Q: What does rev-vdW-DF2 on r²SCAN+rVV10 geometries give for the reaction Zr-O + NH3 → Zr-NH2 + H-O of one molecule with one Zr-O bond in Zr2Al2O7 in non-crystalline form (one representative bond of length 2.17 Å between the attacked Zr (bound to 8 O) and the departing O (bound to 1 Al and 2 Zr, at 97° and 112° to the bond)) (remark: barely checked against measurements; a learned potential made the glass; other bonds change too; probably about 0.2 eV too low, to judge by coupled cluster on molecules; the search is unsure in glasses with a metal; includes the molecule's move from another atom, where it may react more easily; the attacked bond doesn't fully break)?
A: The E_act with respect to the molecule's most favorable state next to the bond is 2.41 eV.

Q: What does RPBE//rev-vdW-DF2 give for the reaction SiHF* → SiF* + H* on Pt(111) (remark: the saddle is mainly another motion than the bond's breaking)?
A: The activation energy from the adsorbed reactant is 0.08 eV.

Task: estimate the PBEsol result for a single Cr adatom on Rh(111) (remark: functionals disagree on its spin).
Answer: nearest-neighbor Rh distance at the lowest-energy site 2.33 angstrom, vertical distance above the outermost atom of the clean surface, at the minimum-energy site 1.71 angstrom, Bader charge at the most stable site 0.72 e, adatom local spin magnetic moment, magnitude, by Hirshfeld analysis at the energetically most favorable site 2.87 Bohr magnetons and relative energy of the hcp site with respect to the fcc site -0.110 eV

Q: What does PW6B95-D3(BJ)//ωB97X-D3(BJ) give for the gas-phase protolysis MoHCp(CO)3 + N2H4 → Mo(NH2NH)Cp(CO)3 + H2 (remark: the same calculation in ωB97M-V missed its lab check on transition metals' reaction enthalpies)?
A: The ΔH of reaction at 298 K is 73.9 kJ/mol.

Task: estimate the r2SCAN result for Hf on Si's site next to interstitial O in α-quartz SiO2 (P3221) (in its lowest form at each charge) (remark: not checked against measurements).
Answer: (-/2-) double acceptor level above the valence band 3.54 eV

Q: What does r2SCAN give for BaTiO3 (100) (P4mm, #99) (tetragonal perovskite structure, 15.9 Å slab, relaxed in the 1×1 cell, cut between atomic planes 1.99 Å apart, with Ti and O outermost on one side and Ba and O on the other, on the side cut with Ti and O outermost, for the O atom 2.01 Å below the outermost atom) (remark: in r2SCAN the structure is unstable, or nearly so, even before it's strained; may depend on the slab's thickness)?
A: The outward displacement from the ideal bulk position is 0.00 angstrom, the in-plane displacement from the bulk position is 0.02 angstrom, the Bader effective charge Q is -1.27 e and the d_min(O-Ti) is 1.877 angstrom.

Q: What does r²SCAN+rVV10 give for a free-standing (001) film of 6 cation layers cut from θ (C2/m) Al2O3 (indexed on a 11.8 × 2.9 × 5.6 Å cell, at -2% biaxial strain, bare) (remark: not checked against measurements; the k-mesh can miss a band edge)?
A: The E_vac − E_VBM averaged over both surfaces is 8.73 eV, the electron affinity χ (two-surface average) is 4.72 eV and the calculated band-gap energy (counting any surface states) is 4.01 eV.

Task: estimate the r²SCAN+rVV10 result for a short-circuited Mo(110)/wurtzite Al0.67Sc0.33N(0001)/Mo(110) capacitor (8 cation planes thick, ordered alloy with zigzag chains of the rarer cation, bcc Mo strained to fit the film, single domain, with Ga in place of all the outermost cations at its top interface, polarized away from the top interface, at the interface that the polarization points away from) (remark: not checked against measurements; an interface reacted).
Answer: areal density of N(film)–Mo(electrode) contacts 25.3 per nm², shortest N(film)–Mo(electrode) distance 1.99 angstrom, average N(film)–Mo(electrode) bond length 2.20 angstrom, areal density of Ga(film)–Mo(electrode) contacts 25.3 per nm², shortest Ga(film)–Mo(electrode) distance 2.52 angstrom and average Ga(film)–Mo(electrode) bond length 2.91 angstrom

Q: What does DLPNO-CCSD(T)/CBS//B3LYP-D4 plus ωB97M-V/SMD solvation give for Si–O bond hydrolysis of Si(OH)F2-OH in water (pure water, 3 explicit water molecules added, via the associative pathway) (remark: this method missed its lab check; the vibrations don't confirm a saddle)?
A: The activation free energy from the separated reactants to the first transition state (Si–O bond formation) at 25 °C is 29.3 kJ/mol and the TS4 Gibbs energy ΔG referenced to the separate reactants at 25 °C (Si–O bond rupture) is 28.1 kJ/mol.

Task: estimate the DD-PBE0 on HSE06 geometries result for C on N's site next to Si on N's site in beta-Si3N4 (P63/m) (charge +1, spin 1/2, on the N site with 3 Si at a mean 1.73 Å and the N site with 3 Si at a mean 1.73 Å, about C1 symmetry, nucleus: Si with 3 N at 1.69 to 1.70 Å and 1 Si at 2.32 Å, 2.32 Å from the atom with the most spin) (remark: this charge is never the stable one).
Answer: Voronoi spin population of the atom 0.181 electrons

Q: What does r²SCAN+rVV10 give for a free-standing (101) film of 8 cation layers cut from polar orthorhombic (Pca21) HfO2 (polar axis c, with 1 × (O replaced by 2 Cl) on each face per 36 Å² cell) (remark: not checked against measurements; includes the effect of the field from its faces' net charge; the bare film is only metastable; it may have no barrier to the lower form; only metastable)?
A: The ΔE_rxn per O exchanged for 2 Cl (clean-slab reference, HCl consumed, H2O formed, negative if favored) is -2.909 eV.

Q: What does r²SCAN+rVV10 give for yttrium- and phosphorus-doped TiO2 anatase (1 Y and 1 P in place of titanium in 16 formula units) (lowest-energy configuration found, zero stress, space group Pm) (remark: not checked against measurements)?
A: The maximum displacement of oxygen atoms from their ideal sites is 0.64 angstrom.

Q: What does r²SCAN-D4/SMD//B3LYP-D4 give for H3PO4 attack on a SiF3-NHSi(CH3)3 cluster representing SiCN with Si–N bond rupture in aqueous medium (3 additional explicit water molecules, 1 M etchant, associative mechanism) (remark: this method missed its lab check; in ωB97M-V/SMD it lies below a neighboring minimum, so is no barrier from that side)?
A: The activation free energy from the separated reactants to the first transition state (Si–O bond formation) at 25 °C is 26.4 kJ/mol and the Gibbs free energy of the fourth transition state (H transfer) relative to the separated reactants at 25 °C is -41.3 kJ/mol.

Task: estimate the harmonic transition-state theory on r²SCAN+rVV10//rev-vdW-DF2 result for the decomposition of surface-bound CH2CO to surface-bound CH2C and oxygen adatom on Ir(100) (remark: the same calculation in rev-vdW-DF2 missed its lab check on barriers).
Answer: log10 of the rate constant of the forward reaction in s⁻¹ at 200 °C 4.2, log10 of the rate constant of the forward reaction in s⁻¹ at 300 °C 5.8, log10 of the rate constant of the forward reaction in s⁻¹ at 400 °C 6.9, log10 of the reverse rate constant in s⁻¹ at 300 °C, per site at unit coverages 6.3 and common logarithm of the reaction probability per molecule striking the surface from the gas at 300 °C 0.0

Task: estimate the HSE06 on r²SCAN geometries result for an In atom (bonded to 5 O; 3.28 Å from the defect) at an O vacancy holding one H (charge +1; as H on metal; the missing O was bonded to 4 In; nearest metals In at 2.0 Å, In at 2.2 Å, In at 2.4 Å, In at 2.6 Å and In at 3.3 Å) in amorphous In-Ga-O with In:Ga = 3:1 (remark: such values missed their lab check, which had only other elements; a learned potential made the glass).
Answer: nuclear quadrupole interaction constant C_Q(¹¹⁵In) -308 MHz

Q: What does rev-vdW-DF2 give for the reaction SiCl4* → SiCl3* + Cl* on Si-terminated tetragonal MoSi2(112) precovered with 4.0 N(CH3)2 per nm² (1.24 nm² surface supercell) (remark: this method missed its lab check on clean surfaces' barriers; the barrier may be too low, as DFT didn't follow the whole path)?
A: The activation energy from the adsorbed reactant is 0.89 eV and the energy of the activated complex relative to the reactant in the gas phase is 0.52 eV.

Q: What does r²SCAN+rVV10 give for a shorted capacitor of tetragonal (P4mm) PbZr0.5Ti0.5O3 (001) between Rh(001) electrodes (16 cation planes thick, ending in (Zr,Ti)O2 below and PbO above, ordered alloy, fcc Rh strained to fit the film, single domain, polarized away from the top interface, planes counted from the interface that the polarization points away from) (remark: not checked against measurements; the electrode is strained by up to 6.0%; an interface reacted)?
A: The mean QTAIM charge of the cations in cation plane 7 is 1.40 e, the mean QTAIM charge of the cations in cation plane 8 is 2.46 e, the mean QTAIM charge of the cations in cation plane 9 is 1.40 e, the mean QTAIM charge of the cations in cation plane 10 is 2.46 e, the mean QTAIM charge of the cations in cation plane 11 is 1.40 e and the mean QTAIM charge of the cations in cation plane 12 is 2.46 e.

Q: What does r²SCAN+rVV10 give for the reaction Pd(PEt3)* + PEt3(g) → Pd(PEt3)2* at a top Pd atom (originally bonded to 4 Cl) on α-PdCl2 (110) surface (surface unit cell of 1.55 nm²) (remark: not checked against measurements)?
A: The reaction energy of the ligand's uptake is -1.94 eV.

Task: estimate the r²SCAN on HSE06 geometries result for the complex formed by La on the Hf site and Y on the Hf site in hafnon (HfSiO4) (charge 0, spin 1, about C1 symmetry, nucleus: O with 1 Si at 1.60 Å, 1 Y at 2.29 Å and 1 La at 2.38 Å, 5.39 Å from the atom with the most spin) (remark: the defect's images may have set the spin's place; in a test radical the isotropic part was over 25% off the all-electron value).
Answer: isotropic ¹⁷O hyperfine constant A_iso -16.5 MHz and ¹⁷O anisotropic HFCC A_aniso (A∥ = A_iso + 2A_aniso) -25.4 MHz

Q: What does HSE06 ΔSCF on r²SCAN geometries give for Zn on In's site next to Zr on In's site in bixbyite In2O3 (Ia-3) (charge 0, on the In site with 6 O at 2.18 Å and the In site with 6 O at 2.13 to 2.23 Å, atom: O with 2 In at 2.13 to 2.19 Å, 1 Zr at 2.14 Å and 1 Zn at 2.24 Å, 2.1 Å from the defect) (remark: such values missed their lab check)?
A: The O 1s XPS chemical shift relative to the defect-free host is -0.13 eV.

Task: estimate the TASK on r²SCAN geometries result for Ge (Fd-3m) with Zn on 3.12% of the Ge sites (1.4×10²¹ cm⁻³) (periodic array of neutral dopants, at the undoped r2SCAN lattice, no spin-orbit coupling, conduction band edge taken at L) (remark: not checked against measurements).
Answer: hole–dopant coupling strength (RMS matrix element × cell volume, Δk = 0.78 Å⁻¹, 0.40 eV from the VBM) 170 eV Å³

Task: estimate the ωB97M-V/SMD//B3LYP-D4 result for the reaction in which H2O2 oxidizes the Si-Si bond of the silicon model cluster SiF3-SiH(SiH3)2 in water (3 more waters included explicitly, 1 mol dm⁻³ etchant, oxidation proceeds stepwise) (remark: this method missed its lab check; the change with temperature is unreliable).
Answer: largest free energy barrier at 80 °C measured from the reactants or any preceding minimum 70.4 kJ/mol and common logarithm of the transition-state theory (TST) rate per bond per second in 1 molar etchant at 80 °C 2.5

Q: What does optB88-vdW//rev-vdW-DF2 give for Si2H6* → 2 SiH3* over Si-terminated tetragonal WSi2(112) bearing 8.0 Cl atoms/nm² (1.24 nm² surface supercell) (remark: the same calculation in rev-vdW-DF2 missed its lab check on clean surfaces' barriers; the surface itself rearranges; the layer has a lower arrangement that the search missed; may include a further rebuilding of the surface; no saddle, and the path may rise further)?
A: The energy barrier of the proposed pathway from the adsorbed reactant is 2.96 eV and the energy of the highest point on the proposed reaction path with respect to the isolated adsorbed products is 2.38 eV.

Task: estimate the HSE06 result for the complex formed by substitutional Sb and substitutional Te in Si (most stable configuration of each charge state).
Answer: ε(+1/0) − E_VBM at ΔV/V = -1.5% (hydrostatic) 1.027 eV, ε(+1/0) − E_VBM at ΔV/V = +1.5% (hydrostatic) 1.062 eV, (+1/0) transition level above the valence band maximum under -2% biaxial (001) in-plane strain, for the lowest-energy orientation 0.875 eV, ε(+1/0) − E_VBM for the lowest-energy orientation under [110] uniaxial stress at -1% strain 0.962 eV and ε(+1/0) − E_VBM for the lowest-energy orientation under [110] uniaxial stress at +1% strain 1.013 eV

Q: What does r2SCAN give for cleavage fracture on (100) planes in BN (F-43m, #216) (split across an interplanar gap of 0.90 Å, exposing boron on one face and nitrogen on the opposite face)?
A: The cohesive stress at a rigid separation of 1.05 Å is 102.0 GPa, the cohesive stress at a rigid separation of 1.4 Å is 40.2 GPa, the cohesive stress at a rigid separation of 1.9 Å is 17.3 GPa, the cohesive stress at a rigid separation of 2.6 Å is 7.70 GPa and the cohesive stress at a rigid separation of 3.6 Å is 0.87 GPa.

Task: estimate the LAK ΔSCF on r²SCAN geometries result for a Ti atom (bonded to 3 N at 2.00 to 2.14 Å and 3 O at 2.03 to 2.17 Å; bonded to the added O; in the electrode's outer plane) at interstitial O (0.9 Å outside the electrode's outer plane) in a stack of TiN(111)/monoclinic HfO2(001)/TiN(111) capacitor (remark: atoms' shifts narrowly missed their lab check; one small model of the interface).
Answer: Ti 2p3/2 XPS peak position in binding energy (EF = 0, calibrated to one measured peak) 454.88 eV and Ti 2p core-level shift (CLS) referenced to the mean binding energy within the electrode in the absence of the defect -0.20 eV

Task: estimate the CCSD(T)//ωB97X-D3(BJ) result for the gas-phase ion-pair formation e⁻ + Zr(MeCp)Me → ZrMe⁺ + MeCp⁻ + e⁻ (remark: not checked against measurements).
Answer: thermochemical threshold at 0 K 9.20 eV

Task: estimate the harmonic transition-state theory on optB88-vdW//rev-vdW-DF2 result for the dissociation of adsorbed CH3OH into adsorbed CH3O and H on the Ru(0001) surface precovered with 1.9 MeCp ligands per nm² (1.59 nm² surface supercell) (remark: the same calculation in rev-vdW-DF2 missed its lab check on clean surfaces' barriers; any barrier to entering the layer is left out).
Answer: log10 of the reactive uptake coefficient at 300 °C, excluding site blocking by the layer -2.0

Task: estimate the HSE06 on r²SCAN+rVV10 geometries result for cubic zinc-blende Al0.75Sc0.25N with 8.33% of the cations substituted by Ca and 8.33% by Hf (σ = 0, single SQS configuration, Al28Sc12Hf4Ca4N48) (remark: not checked against measurements).
Answer: energy relative to the wurtzite phase 130.8 meV per formula unit

Q: What does PW6B95-D3(BJ)//ωB97X-D3(BJ) give for the reactant complex of the gas-phase abstraction Ni(Me-amd)2 + CH3 → Ni(CH3NC(CH3)NCH2)(Me-amd) + CH4 (doublet; Me-amd: N,N'-dimethylacetamidinate) (remark: not checked against measurements)?
A: The enthalpy relative to the separated reactants at 298 K is -30.4 kJ/mol.

Q: What does RPBE give for Cu segregant at the Al-terminated Ir(111)/α-Al2O3(0001) coincidence interface (0.77 nm² of interface per solute atom, surface cell ratio 3:1, relative rotation 30°, residual Al2O3 strain -1.1% / -1.1%) (remark: the same calculation in r2SCAN missed its lab check; an idealized interface, with no sites tried inside the Al2O3; the cell's two interfaces act on each other across the thin layer)?
A: The Rice-Wang change in work of separation per solute atom, solute on the Ir fracture surface (negative if embrittling) is -0.01 eV.

Task: estimate the DD-PBE0 result for interstitial Cl in amorphous Ga-Zn oxide (Ga:Zn = 1:5) (at a site where it rests at charge -1 as a chloride ion, with Cl bonded to Zn at 2.33 Å, Zn at 2.54 Å, Zn at 2.66 Å, Zn at 2.82 Å, Fermi level at the conduction band minimum, against ½Cl2) (remark: a learned potential made the glass; not checked against measurements; one site in one model; includes a lasting rearrangement of the glass).
Answer: E^f (q = -1) -1.65 eV